{"formula": "BN", "sg": "F-43m", "case": "silicon-on-boron substitution adjacent to an oxygen-on-nitrogen substitution (Si_B–O_N), ground-state configuration in each charge state", "xc": "r²SCAN", "remark": "not checked against measurements", "lowest principal value of the elastic dipole (positive if it expands the crystal) (charge 0) [eV]": 4.3, "middle principal value of the elastic dipole (positive if it expands the crystal) (charge 0) [eV]": 21.1, "highest principal value of the elastic dipole (positive if it expands the crystal) (charge 0) [eV]": 41.8}
{"formula": "thermal ABC-type ALD of NiAl (A = Ni(CO)4, B = Al(CH3)3, C = H2) on Al-terminated NiAl(100)", "case": "doses: 10 Pa for 2 s then 100 Pa for 10 s then 100 Pa for 10 s, with 5 s purges", "xc": "a mean-field microkinetic model on r2SCAN+rVV10//rev-vdW-DF2 (worse than guessing on published processes)", "remark": "this model missed its lab check; growth from the precursor alone may be false; the model has no sink for the precursor's carbon, so any that stays limits growth; saturation is unsure, as dense layers rebuild the surface; no growth of NiAl, with solid C favoured; that may be false, as this functional puts deposition too far uphill", "net Al growth per cycle (100 °C) [atoms/nm²]": 0.012, "net Ni growth per cycle (100 °C) [atoms/nm²]": 0.012}
{"formula": "β-Ga2O3", "sg": "C2/m", "case": "zirconium-on-gallium substitution adjacent to a zinc-on-gallium substitution (Zr_Ga–Zn_Ga), charge +1, spin 1/2, on the Ga site with 4 O at a mean 1.84 Å and the Ga site with 6 O at a mean 2.00 Å, about C1 symmetry, nucleus: Zn with 4 O at 1.90 to 1.98 Å, part of the defect, 1.98 Å from the atom with the most spin", "xc": "r2SCAN on HSE06 geometries", "quadrupole coupling eQVzz/h of ⁶⁷Zn [MHz]": 19.8, "net spin on the atom (in its Voronoi cell) [electrons]": 0.009}
{"formula": "amorphous MgSiO3 network", "case": "reaction Si-O + H2 → Si-H + H-O of one molecule with one Si-O bond, product, typical Si–O bond of 1.73 Å, attacked Si: 4 O, leaving O: 2 Si, 1 Mg at 94°, 158° to the bond", "xc": "r2SCAN+rVV10", "remark": "a learned potential made the glass; other bonds change too", "distance from the attacked Si to the leaving O [Å]": 3.68, "distance from the attacked Si to the molecule's attacking H [Å]": 1.51, "distance from the molecule's attacking H to the transferred H [Å]": 3.39, "distance from the leaving O to the transferred H [Å]": 0.99}
{"formula": "short-circuited W(110)/wurtzite Al0.75Y0.25N(0001)/W(110) capacitor", "case": "8 cation planes thick, ordered alloy with zigzag chains of the rarer cation, bcc W strained to fit the film, single domain, planes counted from the interface that the polarization points away from", "xc": "r2SCAN+rVV10", "remark": "not checked against measurements; the electrode is strained by up to 5.4%; an interface reacted", "density of states at the Fermi level in cation plane 7 [per eV per cation]": 0.033, "density of states at the Fermi level in cation plane 8 [per eV per cation]": 0.099}
{"formula": "fluorinated α-Al2O3(0001) with 10.2 F/nm²", "case": "reaction Al(OiPr)2* + F* → Al vacancy + AlF(OiPr)2(g) at a top Al atom (originally bonded to 3 F and 3 O), rebuilt surface geometry, in-plane cell area 1.37 nm²", "xc": "r2SCAN+rVV10", "remark": "not checked against measurements; the surface has many rebuilt forms, and lower ones may exist", "desorption energy of the etch product [eV]": 6.90}
{"formula": "Br in place of one Si atom in the top plane of the Si/Ti-terminated TiSi(210) surface", "case": "axes b < c < a, Br relaxes off the site", "xc": "rev-vdW-DF2", "height of Br above the clean surface's top atoms [Å]": 1.12, "displacement of Br from the lattice site [Å]": 1.41, "distance from Br to the nearest Ti [Å]": 2.58, "Bader charge of Br [e]": -0.68, "largest displacement of a host atom [Å]": 0.14}
{"formula": "Ni2Al3", "sg": "P-3m1", "case": "potassium diffusing by the vacancy mechanism, at an Al lattice site with a paired Al vacancy, rich limits bounded by the pure elements or by spontaneously forming vacancies, no competing compounds included", "xc": "RPBE on r2SCAN geometries", "remark": "the same calculation in r2SCAN missed its lab check; an upper bound; diffusion in real samples may be far faster", "activation energy of diffusion with equilibrium vacancies (Ni-rich) [eV]": 1.67, "activation energy of diffusion with equilibrium vacancies (Al-rich) [eV]": 2.66}
{"formula": "amorphous In-Zn mixed oxide with a molar In-to-Zn ratio of 1:1", "case": "O atom (bonded to 3 In and 1 Zn; 3.62 Å from the defect) at interstitial H (charge +1; as a hydroxyl; nearest metals In at 2.6 Å, In at 2.7 Å, In at 2.7 Å, In at 2.8 Å and In at 2.9 Å)", "xc": "r²SCAN", "remark": "not checked against measurements; a learned potential made the glass; without the cell's charged background, about 0.2 eV higher per unit of positive charge; with the core hole its sign may differ", "initial-state O 1s binding-energy shift (relative to its element's mean in the defect-free film) [eV]": 0.16, "initial-state O 1s binding-energy shift (relative to the same atom without the defect) [eV]": 0.09}
{"formula": "bromine solute at the Σ5 (310)[001] coincidence-site-lattice symmetric tilt boundary in bcc molybdenum", "case": "most open Mo substitutional site, solute coverage 1/0.78 nm⁻²", "xc": "r²SCAN", "remark": "this method missed its lab check", "segregation energy from a substitutional site in bulk Mo (negative if bound) [eV]": -1.56}
{"formula": "ZnSe", "sg": "F-43m", "case": "In_Zn substitutional defect at a 30° Shockley partial with Se core, 1/6⟨112⟩ Burgers vector, ⟨110⟩ line direction, (111) glide plane, lowest-energy core among those tried, defects 16.0 Å apart along the line", "xc": "HSE06 on r2SCAN geometries", "remark": "the same calculation in r2SCAN missed its lab check in Si; includes the potential of a charged line, which depends on the cell", "binding energy to the dislocation (positive if they attract, charge +1) [eV]": 0.89}
{"formula": "amorphous Al2O3 capped with amorphous ZrO2", "case": "Zr atom (bonded to 6 O at 2.05 to 2.60 Å; 2.1 Å from the defect's centre; 1.6 Å into the amorphous ZrO2 from the interface) at an O vacancy (charge 0; 1.8 Å into the amorphous ZrO2 from the interface) in a stack", "xc": "HSE06 ΔSCF", "remark": "atoms' shifts narrowly missed their lab check; one small model of the interface", "core-level Zr 3d binding-energy shift (relative to the mean line inside the amorphous ZrO2 without the defect) [eV]": -1.43}